Ga on the Sn site (site 5 of 7) in Ni6Sn7Bi (space group Pm, No. 6) (1 in 14) was studied in DFT-r2SCAN, where its electronic DOS in a window of about ±0.4 eV centered on the Fermi energy equals 0.429 states/eV per atom.

Within DFT-r2SCAN, CaY4Rh5 (space group P4/mmm, No. 123) is found to have an electronic DOS in a window of about ±0.2 eV centered on the Fermi energy of 0.419 states/eV per atom.

Within DFT-PBEsol, TiWMo4Cr2C8 (space group Fmm2) is found to have a ρ_calc of 8.713 g/cm3, an average nearest-neighbor distance of 2.112 Å, a unit cell dimension a of 5.727 Å, a cell length b of 11.02 Å, a lattice constant c of 9.853 Å and an average distance from W to its 6 nearest neighbors of 2.191 Å.

The (100) surface of V3Ga2 (space group P4/mbm) (13.0 Å film) was studied in DFT-r2SCAN, where its electronic DOS in a window of about ±0.2 eV centered on the Fermi energy equals 0.743 states/eV per atom.